DFT results

| formula | symmetry | method | result |
|---|---|---|---|
| LiPuRhRu | F-43m | r2SCAN meta-GGA | volume 16 Å³ per atom |
| NbCoRhIr | Pmmm | r2SCAN meta-GGA | quadrupole coupling size (Co) 38.7 MHz; highest NQR line (Co) 7.93 MHz; field gradient Vzz (Rh) 6.50 ×10²¹ V/m²; field gradient's asymmetry (Rh) 0.53 |
| RbLiOs2O8 | C2/m | r2SCAN meta-GGA | energy above hull 35 meV/atom; cohesive energy 4.80 eV/atom; density 4.93 g/cm³; formation energy with spin-orbit coupling -1.354 eV/atom |
| K4Pu3SbTe8 | R-3m | r2SCAN+rVV10 | other spins edge below the valence band top 0.48 eV; other spins edge above the conduction band bottom 0.59 eV |
| Ge2HfZr | Pmc2_1 | r2SCAN meta-GGA | mean interband ε2 from 800 to 2500 nm 42 |
| AgAuHf | I4mm | r2SCAN meta-GGA | permittivity at 633 nm (ε1) 10; permittivity at 633 nm (ε2) 18 |
| Li2MoN4Si | I-4 | r2SCAN meta-GGA | hole mass (in the ab plane) 3.0 m_e; hole mass (along c) 1.3 m_e |
| AuC2Sc4Zn | P-6m2 | r2SCAN meta-GGA | reflectance (450 nm) 48 %; reflectance (550 nm) 50 %; reflectance (633 nm) 47 %; reflectance (650 nm) 45 % |
| Al3Hf2 | P4/m | r2SCAN meta-GGA | reflectance (450 nm) 50 %; reflectance (550 nm) 53 %; reflectance (633 nm) 54 %; reflectance (650 nm) 54 % |
| Ba2CdTe2F2 | P-4m2 | r2SCAN+rVV10 | nearest neighbours (Ba–F) 2.65 Å; nearest neighbours (Cd–Te) 2.84 Å |
| CaP2Pd2Sr | P-3m1 | r2SCAN meta-GGA | unscreened plasma energy of free electrons 4.98 eV; least unscreened plasma energy over polarisations 0.94 eV; lowest plasmon 3.55 eV; width of clear window above plasmon 0.00 eV; plasmonic quality −ε1/ε2 at 633 nm 0.07; sunlight absorbed by an opaque piece 47 % |
| inverse perovskite Ca3OPb | - | r2SCAN shifted to the HSE06 gap | direct absorption at 589 nm 28 per μm; efficiency of an ideal solar cell 0.5 μm thick by direct absorption 9.9 % |
| CaSi4Y | I-4m2 | r2SCAN meta-GGA | bulk modulus 78 GPa |
| PtAl4Si | R-3m | r2SCAN meta-GGA | elastic constant (C11) 165 GPa; elastic constant (C12) 110 GPa; elastic constant (C13) 57.9 GPa; elastic constant (C33) 183 GPa; elastic constant (C44) 55.5 GPa; elastic constant (C14) -12.2 GPa |
| Cl6CrCsSc | C2 | r2SCAN+U+rVV10 shifted to the HSE06 gap | onset of direct absorption at 1 per μm 3.32 eV; calculated onset above band gap 0.05 eV; onset of direct absorption at 10 per μm 6.03 eV; direct absorption at 589 nm 0.00 per μm; efficiency of an ideal solar cell 0.5 μm thick by direct absorption 0.6 % |
| Rb2U3MoO12 | C2/m | r2SCAN+U | volume 18 Å³ per atom |
| nickel niobate (NiNb2O6) | P1 | r2SCAN+U | net magnetic moment 0.0 μB per atom |
| CsHgZnF6 | Imma | r2SCAN meta-GGA | mean Bader charge (Cs) 0.95 e; mean Bader charge (Hg) 1.52 e; mean Bader charge (Zn) 1.62 e; mean Bader charge (F) -0.68 e |
| CaMg6MnO8 | P4/mmm | r2SCAN+U | bulk modulus 153 GPa |
| AgInRhSc | F-43m | r2SCAN meta-GGA | formation energy -0.5 eV per atom |
| Na3CmCl6 | R3 | r2SCAN+rVV10 | nearest neighbours (Cm–Cl) 2.70 Å; nearest neighbours (Na–Cl) 2.73 Å |
| half-Heusler PdSbTi | - | r2SCAN meta-GGA | states at the Fermi level 0.74 per eV per atom |
| C14H13BrN2OS | P-1 | r2SCAN+rVV10 | electrons per atom (filled shells, C 2p) 2.7; band centre from the valence band top (filled shells, C 2p) -5.08 eV; electrons per atom (filled shells, H 1s) 0.7; band centre from the valence band top (filled shells, H 1s) -5.71 eV; electrons per atom (filled shells, O 2p) 4.6; band centre from the valence band top (filled shells, O 2p) -3.30 eV |
| Ba3I2Sn | C2/m | r2SCAN+rVV10 | nearest neighbours (Ba–Sn) 3.39 Å; nearest neighbours (Ba–I) 3.56 Å |